Calculated properties

## orthorhombic vanadium monosulfide (VS) in Pnma, orthorhombic
r²SCAN results
calculated band gap Eg: 0.0 eV

## monoclinic YAgGa intermetallic in C2/m, monoclinic
HSE12s+SOC results
calculated band gap Eg: 0.0 eV

## cubic barium zirconate (BaZrO3) in Pm-3m, cubic, in the unit cell of BaNpO3
HISS results
calculated band gap Eg: 5.1 eV
experiment: unstrained BaZrO3 (cubic perovskite, Pm-3m): band gap 5.3 eV

## rhombohedral InBiTeSe in R3m, rhombohedral
GGA-PBEsol results
calculated band gap Eg: 0.0 eV

## triclinic C12H10N2Te2 in P1, triclinic, at 3 gigapascals
HISS results
calculated band gap Eg: 2.4 eV

## tetragonal molybdenum monoboride, ε_[001] = -4.5%, uniaxial
PBEsol+DMFT results
calculated band gap Eg: 0.0 eV
experiment: unstrained MoB (α, I41/amd): band gap 0 eV (metallic, no gap)

## Ta6Pd7 in R-3m, on the lattice of Ta6Ni7
N12 results
calculated band gap Eg: 0.0 eV

## rhombohedral Zn3HgS2Te2 in R3m, rhombohedral
r²SCANh results
calculated band gap Eg: 0.2 eV